DFT results

Formula; Space group; Case; Functional; Remark; Result
AuPt₁₂Sb₃; #123; neutral Sbᵢ center, 32-atom cell, from the pure elements; PET-OMAD-S (machine-learned potential); doubtful: the cell's symmetry or starting geometry may have kept it from a lower structure; formation energy 6.30 eV
(010) MoO₅V surface; #8; 3.7 Å film; BLYP; -; ionization energy 5.10 eV